cubic Sc2O3 [Ia-3], F_O defect, overall spin moment 1 μB when the defect charge is 0, 0 μB when it is -1; DD-r2SCAN; offset ΔQ of the potential energy curve minima for charge states 0 and -1: 1.85 amu^½ Å; ΔR_max between charge states 0 and -1: 0.13 Å
c-BN, N_B defect, total magnetic moment 1 μB for q = -1 and 0 μB for q = -2, metastable configuration at q = -2; HISS; offset ΔQ of the potential energy curve minima for charge states -1 and -2: 0.88 amu^½ Å; ΔR_max between charge states -1 and -2: 0.14 Å